the reaction Ir(acac)(CO)2* → Ir(acac)(CO)* + CO* on Ir(111) precovered with 11.2 Al per nm² (1.61 nm² cell, acac: acetylacetonate) was studied in rev-vdW-DF2 (remark: this method missed its lab check on clean surfaces' barriers; the surface itself rearranges; a bond is so stretched that an adsorbate may be little more than its pieces; the layer rearranges into a higher form than its reference, and a lower one may exist; it may split as it lands; the search may have missed a lower arrangement of the layer; a lower path, on which other bonds change too, may exist; DFT didn't follow the whole path), where its activation barrier from the adsorbed reactant equals 0.67 eV.
the reaction Ti(C6H6)2* → Ti(cyclo[CCHCHCHCHCH])(C6H6)* + H* on Si/Ti-terminated Ti5Si3(0001) was studied in rev-vdW-DF2 (remark: this method missed its lab check; the program warned about an electronic state), where its activation barrier from the adsorbed reactant equals 0.14 eV and its energy of the transition state relative to the gas-phase reactant equals -2.43 eV.
CHCCH(ads) → CHCC(ads) + H(ads) on RuAl(110) with mixed Al/Ru termination was studied in r2SCAN+rVV10//rev-vdW-DF2 (remark: the same calculation in rev-vdW-DF2 missed its lab check; the slab's lower magnetic state isn't used), where its activation barrier from the adsorbed reactant equals 0.56 eV.
the bond scission of adsorbed CH₂CHC that gives CHCHC* and H* on platinum (111) was studied in rev-vdW-DF2 (remark: this method missed its lab check), where its activation barrier from the adsorbed reactant equals 1.07 eV.
Within rev-vdW-DF2, the surface step chd* → cyclo[CH₂CHCHCHCHCH]* + H* on the Rh(111) surface carrying 3.0 preadsorbed PF₃ per nm² (1.01 nm² cell, chd: 1,3-cyclohexadiene) (remark: this method missed its lab check on clean surfaces' barriers; the saddle is mainly another motion than the bond's breaking) is found to have an activation barrier from the adsorbed reactant of 0.35 eV.
the reaction HCl* → Cl* + H* on Si-terminated TaSi2(10-12) precovered with 5.9 Si per nm² (1.53 nm² cell) was studied in RPBE//rev-vdW-DF2 (remark: the search may have missed a lower arrangement of the layer), where its activation barrier from the adsorbed reactant equals 0.15 eV, its reverse activation barrier from the separately adsorbed products equals 1.31 eV, its energy of the transition state relative to the gas-phase reactant equals 0.20 eV and its energy of the transition state less that on the clean surface, both relative to the gas equals 0.01 eV.
Within rev-vdW-DF2, the reaction Ni(CH2CHCH2)(Cp)* → Ni(cyclo[CCHCHCHCH])(CH2CHCH2)* + H* on Ni/Si-terminated NiSi(111) precovered with 5.2 Cl per nm² (in-plane cell area 1.16 nm²) (remark: this method missed its lab check on clean surfaces' barriers; the layer rearranges into a higher form than its reference, and a lower one may exist; the search may have missed a lower arrangement of the layer) is found to have an activation barrier from the adsorbed reactant of 1.09 eV and an energy of the transition state relative to the gas-phase reactant of 0.40 eV.
the reaction AlH(N(CH3)2)2* → AlH(N(CH3)2)* + N(CH3)2* on Al-terminated NiAl(100) was studied in optB88-vdW//rev-vdW-DF2 (remark: the same calculation in rev-vdW-DF2 missed its lab check), where its activation barrier from the adsorbed reactant equals 0.86 eV and its energy of the transition state relative to the gas-phase reactant equals -2.67 eV.